Calculated properties

- a-Ga-Zn-O (cation ratio Ga:Zn = 2:1), O atom (bonded to 3 Ga; to 2 Ga and 1 Zn without the defect; 1.76 Å from the defect) at an O vacancy (charge +2; the missing O was bonded to 3 Ga; nearest metals Ga at 1.9 Å, Ga at 1.9 Å, Ga at 2.1 Å, Ga at 3.2 Å and Zn at 3.5 Å): r2SCAN meta-GGA (remark: not checked against measurements; a learned potential made the glass; includes a lasting rearrangement of the glass; without the cell's charged background, about 0.2 eV higher per unit of positive charge; with the core hole its sign may differ) initial-state O 1s binding-energy shift (relative to its element's mean in the defect-free film) 0.69 eV, initial-state O 1s binding-energy shift (relative to the same atom without the defect) 0.58 eV
- a-In-Ga-O (cation ratio In:Ga = 1:5), O atom (bonded to 4 Ga; to 3 Ga without the defect; 3.64 Å from the defect) at an O vacancy holding one H (charge -1; as H on metal; the missing O was bonded to 3 Ga; nearest metals Ga at 1.9 Å, Ga at 2.1 Å, Ga at 2.2 Å, Ga at 3.2 Å and Ga at 3.3 Å): r2SCAN meta-GGA (remark: not checked against measurements; a learned potential made the glass; metals trap two of the electrons, and in HSE06 such forms are almost never as stable as charge +1; without the cell's charged background, about 0.2 eV higher per unit of positive charge; with the core hole its sign may differ) initial-state O 1s binding-energy shift (relative to its element's mean in the defect-free film) -0.09 eV, initial-state O 1s binding-energy shift (relative to the same atom without the defect) 0.12 eV
- a-In-Ga-O (cation ratio In:Ga = 1:2), O atom (bonded to 3 Ga; 3.90 Å from the defect) at an O vacancy with two H 3.5 and 4.1 Å away (charge 0; as two H on metals; the missing O was bonded to 1 In and 2 Ga; the metals nearest to the vacant site are Ga at 2.0 Å, In at 2.0 Å, Ga at 2.3 Å, In at 3.0 Å and In at 3.5 Å): r2SCAN meta-GGA (remark: not checked against measurements; a learned potential made the glass; with the core hole its sign may differ) initial-state O 1s binding-energy shift (relative to its element's mean in the defect-free film) 0.50 eV, initial-state O 1s binding-energy shift (relative to the same atom without the defect) -0.05 eV
- amorphous indium gallium zinc oxide with an atomic ratio of In:Ga:Zn = 3:2:1, O atom (bonded to 1 In and 2 Ga; to 3 In and 1 Ga without the defect; 3.45 Å from the defect) at an O vacancy holding two H (charge 0; as two H on metals; the missing O was bonded to 2 In and 2 Ga; nearest metals Ga at 1.6 Å, Ga at 1.9 Å, In at 2.9 Å, In at 3.4 Å and In at 3.5 Å): r2SCAN meta-GGA (remark: not checked against measurements; a learned potential made the glass; includes a lasting rearrangement of the glass; with the core hole its sign may differ) initial-state O 1s binding-energy shift (relative to its element's mean in the defect-free film) 0.01 eV, initial-state O 1s binding-energy shift (relative to the same atom without the defect) 0.21 eV